Y6SnSb2 (P-62m, #189) by r2SCAN+rVV10 => D(E_F) 0.70 per eV per atom
Rb2Zr(IO3)6 (R-3) by r2SCAN shifted to the HSE06 gap => ordinary index n_o at 589 nm (E ⊥ c) 1.97, refractive index at 589 nm for light polarized along c 2.06
BaGd2Si2S8 (Cc, #9) by r2SCAN => NN Si–S separation 2.10 angstrom, NN Gd–S separation 2.74 angstrom, NN Ba–S separation 3.06 angstrom
TlAgScCl6 (C2) by r2SCAN+rVV10 => average Bader charge of Tl 0.82 e, average Bader charge of Ag 0.85 e, average Bader charge of Sc 2.02 e, average Bader charge of Cl -0.61 e
KAc2Cl7 (R-3m) by r2SCAN+rVV10 => m_e* 1.70 m_0
Pt2HfO6 (P-31m, #162) by r2SCAN => C11 404 GPa, C12 199 GPa, C13 188 GPa, C33 228 GPa, C44 144 GPa, C15 11.2 GPa
Ba4YRu3O12 (Cm, #8), 99Ru Mössbauer spectrum by r2SCAN => mean IS (vs. metallic Ru) -0.11 mm/s
MoGaGe (Fdd2, #43) by r2SCAN => per-atom electron population of the occupied Mo(4d) states 5.5, occupied Mo 4d band center relative to the Fermi level -2.46 eV, per-atom electron population of the occupied Ga(4s) states 1.0, occupied Ga 4s band center relative to the Fermi level -6.89 eV, per-atom electron population of the occupied Ga(4p) states 2.1, occupied Ga 4p band center relative to the Fermi level -4.39 eV
CaCu6Ga4 (P-6m2) by r2SCAN => intraband plasma frequency 5.84 eV, Fermi velocity v_F (rms) 7.51 ×10⁵ m/s, resistivity–mean free path product (ρλ) 11.7 ×10⁻¹⁶ Ω m², smallest intraband plasma frequency 5.27 eV, max. plasma freq. 6.85 eV, ρ × λ (best axis) 9.07 ×10⁻¹⁶ Ω m²
CoPt2Zn8 (Immm, #71) by r2SCAN => net magnetization 0.00 μB/atom
CaAu8In3 (R3m, #160) by r2SCAN => Ca 3d partial density of states at the Fermi level per eV per Ca atom 0.38, Au 5d partial density of states at the Fermi level per eV per Au atom 0.16, In 5s partial density of states at the Fermi level per eV per In atom 0.13, In 5p partial density of states at the Fermi level per eV per In atom 0.87
C4H12Co2N2O8P2 (P-1) by r2SCAN+U+rVV10 => m_e* 28.00 m_0
ScHfN2 (P4/mmm, #123) by r2SCAN => shear modulus 191 GPa, E 457 GPa, negative ratio of transverse to axial strain 0.20, density 9.14 g/cm³, hydrostatic bulk modulus 252 GPa, universal anisotropy 0.04
Mn5Ir (C2/m, #12) by r2SCAN => d_NN(Mn–Mn) 2.64 angstrom, NN Mn–Ir separation 2.66 angstrom
Sc3IrB7 (Cmcm, #63) by r2SCAN => cell volume per atom 10.2 Å³/atom
Zr4CoIr (I422) by r2SCAN => NN Zr–Co separation 2.77 angstrom, NN Zr–Ir separation 2.77 angstrom